Ge2Si3C3 (space group Pm), In substituting for Ge (site 2 of 2), 1 in 8
functional: PET-OMAD-S (machine-learned potential)
substitution energy: 0.2 eV

V2TiMoS8 (space group Pmm2), P substituting for S (next to 2 Mo and 1 V), 12.5% P
functional: r²SCAN
density of states within about 0.4 eV of the Fermi level: 0.323 states/eV per atom
spin polarisation near the Fermi level: 5.50 %
net spin moment of the cell: 1.878 μB
largest spin moment on one atom: 1.364 μB

cubic PuRh3 (space group Pm-3m, no. 221)
functional: LDA
density of states within about 0.4 eV of the Fermi level: 3.423 states/eV per atom

rhombohedral CsPbF3, neutral lead vacancy defect, supercell of 30 atoms
functional: DD-RSH-CAM
computed gap between filled and empty levels: 3.323 eV